La2HfTiO7 in Ima2 | DFT (r2SCAN) | net magnetic moment μ 0.00 μB per atom